Computed values

optB88-vdW//rev-vdW-DF2 gives CH$_{3}$OH on Ru(10$\bar{1}$5) with 1.2 dmpd nm⁻² preadsorbed (1.69 nm² cell, dmpd: 2,4-dimethylpentadienyl) (remark: the same calculation in rev-vdW-DF2 missed its lab check on clean surfaces) an adsorption energy (negative if bound) of -0.99 eV.

rev-vdW-DF2 gives an ordered monolayer of the thiol C7H8S (R-SH → RS* + H*, R = benzyl, H* on a surface anion) on pristine (110) surface of rutile TiO$_{2}$ (Γ = 5.23 molecules nm⁻², 2/cell) (remark: sensitive to the slab's thickness; not every molecule is bonded to the surface; protons moved, so the layer isn't quite the equation's product) a mean number of bonds to the surface of 0.5 per molecule and a bond length from the molecule's S to the surface's Ti of 2.38 Å.

HSE06 on r²SCAN geometries predicts that a Ga atom (bonded to 4 O at 1.79 to 1.95 Å) in amorphous In-Ga oxide (In:Ga = 2:1) (defect-free, quenched sample 7) (remark: such values missed their lab check; a learned potential made the glass) has a quadrupole coupling C_Q of ⁷¹Ga of 25.5 MHz.

r²SCAN+rVV10 on rescaled r²SCAN geometries predicts that interstitial Ar (Ar$_{i}$) diffusion in cubic RhAl (rhodium aluminide) (Pm$\bar{3}$m, #221) (remark: not checked against measurements; the small cell strains the interstitial, raising its energy; the small cell strains the saddle, raising its energy; a lower path may have been missed) has a migration barrier for diffusion in three dimensions (without zero-point energy) of 0.25 eV and a migration barrier for diffusion in three dimensions (with zero-point energy from r2SCAN) of 0.24 eV.

r²SCAN+rVV10 predicts that the reaction NH3(g) → NH2* + H* (dissociative adsorption; NH2 goes to the Ga atom and H to the N atom) at two bonded surface atoms (bare Ga and bare N) on bare GaN(10$\bar{1}$0) with an in-plane strain of +1.5% (1.35 nm² supercell) has a length of the new N-Ga bond in the product of 1.86 Å and a length of the new H-N bond in the product of 1.02 Å.

r²SCAN+rVV10 gives initially bare α-Al2O3(1-102), after replacing 1.6 O per nm² by S (1.22 nm² supercell) a highest occupied level of the slab's upper half (relative to vacuum) of -6.18 eV and a lowest unoccupied level of the slab's upper half (relative to vacuum) of -2.19 eV.

optB88-vdW//rev-vdW-DF2 predicts that the elementary step Mo(PF$_{3}$)$_{3}$* → Mo(PF$_{3}$)$_{2}$* + PF$_{3}$* on the Mo/N termination of β-Mo$_{2}$N(001) (remark: this method puts whole depositions too far uphill) has a reaction energy (each species adsorbed separately) of -0.12 eV.

r²SCAN with half a core hole predicts that an O atom (neighbours Zn at 1.94 Å (which has 4 O), Zn at 1.97 Å (5 O), In at 2.04 Å (6 O)) in amorphous In-Ga-Zn oxide (In:Ga:Zn = 2:2:1) (defect-free, quenched sample 8, 1 eV broadening, energy scale calibrated to ZnO's measured peak) (remark: such values missed their lab check; a learned potential made the glass) has a peak energy of the O K-edge absorption (5th of 5 peaks) of 546.0 eV.

r²SCAN with a full core hole gives an O atom (neighbours Ga at 1.80 Å (which has 4 O), Ga at 1.83 Å (4 O), Ga at 1.92 Å (5 O)) in a-Ga$_{2}$O$_{3}$ (pristine, quenched model 5, 1 eV broadening, energies calibrated against the measured ZnO peak) (remark: such values missed their lab check; a learned potential made the glass) an onset of the O K-edge absorption (where the cross-section reaches 0.25 Mb) of 533.02 eV, a centroid of the O K-edge absorption (over 528 to 548 eV) of 539.21 eV, a peak energy of the O K-edge absorption (1st of 4 peaks) of 535.1 eV, a peak energy of the O K-edge absorption (2nd of 4 peaks) of 537.0 eV, a peak energy of the O K-edge absorption (3rd of 4 peaks) of 539.8 eV and a peak energy of the O K-edge absorption (4th of 4 peaks) of 543.5 eV.

PBEsol predicts that F diffusion along the Σ13 (510)[001] symmetric tilt grain boundary in bcc W (remark: the same calculation in r2SCAN missed its lab check) has an activation energy including any defect formation (along [001]) of 0.63 eV, an activation energy including any defect formation (along [1-50]) of 3.43 eV, an activation energy in the easiest direction minus the bulk's of -0.41 eV and an activation energy in the easiest direction minus the bulk's, plus the segregation energy of -3.87 eV.

r²SCAN-D4//ωB97X-D3(BJ) predicts that the gas-phase reaction HfCp2Cl2 + cyclo[NHSiH2NHSiH2] → Hf(NHSiH2NHSiH2(cyclo[CHCHCHCHCH]))CpCl2 (second reactant: a molecular model of a silazane ring of two Si; surface modeled: silicon nitride) (remark: not checked against measurements; another of the model's groups binds in the highest saddle, which may lie too low; a structure keeps a stray imaginary mode; part of the path wasn't followed, so the barrier may be higher) has an activation enthalpy at 298 K (from separated reactants, singlet path) of 66.2 kJ/mol.

r²SCAN+rVV10 predicts that hexagonal MoS$_{2}$ (molybdenum disulphide) (P6$_{3}$/mmc, #194) (polytype 2H, shear plane (10$\bar{1}$0), shear direction [$\bar{1}$2$\bar{1}$0], other σ$_{ij}$ = 0) has a gap between the layers (at 0% shear strain) of 3.103 Å, a gap between the layers (at 1.4% shear strain) of 3.102 Å, a gap between the layers (at 3.5% shear strain) of 3.102 Å, a gap between the layers (at 7% shear strain) of 3.099 Å, a gap between the layers (at 10.5% shear strain) of 3.096 Å and a gap between the layers (at 14% shear strain) of 3.090 Å.

RPBE gives cubic CaO (quicklime) (Fm$\bar{3}$m, #225) ([110] tensile deformation with full transverse and shear relaxation) (remark: the same calculation in r2SCAN missed its lab check; in r2SCAN an instability sets in before the peak) an ideal tensile strength (first peak of the true stress) of 18.8 GPa.

binary-encounter-Bethe (BEB) theory on G0W0 levels//ωB97X-D3(BJ) gives gaseous MnCp(CO)(N2) (name: carbonyl(cyclopentadienyl)(dinitrogen)manganese) (remark: not checked against measurements; a ground state's spin is unsure) a total electron-impact ionization cross section at 8 eV of 0.214 Å², a total electron-impact ionization cross section at 10 eV of 0.960 Å², a total electron-impact ionization cross section at 12 eV of 1.98 Å², a total electron-impact ionization cross section at 15 eV of 3.80 Å², a total electron-impact ionization cross section at 20 eV of 7.99 Å² and a total electron-impact ionization cross section at 30 eV of 14.7 Å².

optB88-vdW//rev-vdW-DF2 gives CHCCHCHCO* → CHCHCCH* + CO* on Pt(111) (remark: the same calculation in rev-vdW-DF2 missed its lab check) an activation barrier from the adsorbed reactant of 0.64 eV.

rev-vdW-DF2 predicts that Rh(CH$_{2}$CHCH$_{2}$)* → Rh(CH$_{2}$CHCH)* + H* on Rh(100) (remark: this method missed its lab check) has an activation barrier from the adsorbed reactant of 0.35 eV.